r2SCAN+U shifted to the HSE06 gap gives Na5Fe3F14 (P4/mnc) a refractive index at 589 nm (E ⊥ c) of 1.47 and a refractive index along the c axis at 589 nm of 1.49.

r2SCAN shifted to the HSE06 gap predicts that Ba3O2(PO4) (Cm) has a refractive index along the a axis at 589 nm of 1.73, a b-axis refractive index at 589 nm of 1.76 and a RI (λ = 589 nm, ⊥ ab plane) of 2.70.

r2SCAN shifted to the HSE06 gap gives orthorhombic Er(SeO₃)Cl (Pnma) a refractive index along the a axis at 589 nm of 1.77, a b-axis refractive index at 589 nm of 1.81 and a refractive index along the c axis at 589 nm of 1.87.

r2SCAN shifted to the HSE06 gap predicts that monoclinic LiSr₂TcN₄ (P2₁/m) has a b-axis refractive index at 589 nm of 2.58, an index of refraction at 16° to the a-axis for a wavelength of 589 nm of 2.68 and a principal refractive index at 589 nm (axis inclined 32° to c) of 2.68.

r2SCAN+rVV10 shifted to the HSE06 gap gives tetragonal KSbBr₆ (P4₂/m) a refractive index at 589 nm (E ⊥ c) of 2.21 and a refractive index along the c axis at 589 nm of 2.26.

r2SCAN+rVV10 shifted to the HSE06 gap predicts that hexagonal InGaSe₃ (P6₁) has a refractive index at 589 nm (E ⊥ c) of 2.91 and a refractive index along the c axis at 589 nm of 2.82.

r2SCAN shifted to the HSE06 gap gives monoclinic K₄V(CN)₆ (P2₁/c) a b-axis refractive index at 589 nm of 1.66, a RI (λ = 589 nm, ⊥ ab plane) of 1.67 and a refractive index along the a axis at 589 nm of 1.68.

r2SCAN shifted to the HSE06 gap + spin-orbit coupling gives tetragonal RbTl₂ZnBr₅ (I4/mcm) a refractive index at 589 nm (E ⊥ c) of 2.17 and a refractive index along the c axis at 589 nm of 2.11.

r2SCAN+U shifted to the HSE06 gap predicts that triclinic Mn₉(PO₄)₈ (P-1) has an index of refraction at 36° to the a-axis for a wavelength of 589 nm of 1.74, a refractive index at 589 nm in a direction 24° from the b axis of 1.80 and a principal refractive index at 589 nm (axis inclined 30° to c) of 1.86.

r2SCAN shifted to the HSE06 gap gives BiRuO4 (Cmcm) a refractive index along the a axis at 589 nm of 4.27, a b-axis refractive index at 589 nm of 3.42 and a refractive index along the c axis at 589 nm of 4.15.

r2SCAN shifted to the HSE06 gap predicts that monoclinic CaPuO₂I (P2₁/m) has an index of refraction at 38° to the a-axis for a wavelength of 589 nm of 1.97, a principal refractive index at 589 nm (axis inclined 24° to c) of 2.01 and a b-axis refractive index at 589 nm of 2.07.

r2SCAN shifted to the HSE06 gap predicts that monoclinic ordered Na₀.₅Li₀.₅VO₃ (C2/c) has a principal refractive index at 589 nm (axis inclined 18° to c) of 1.91, a b-axis refractive index at 589 nm of 1.99 and an index of refraction at 40° to the a-axis for a wavelength of 589 nm of 2.02.